Computed values

Formula	Symmetry	Functional	Remark	Energy of mixing from Cs3H2Br and Cs3H2I in the P-3m1 structure [meV/atom]
Cs6H4IBr	C2/m	AM05	doubtful: it includes the strain energy of another functional's geometry	2.365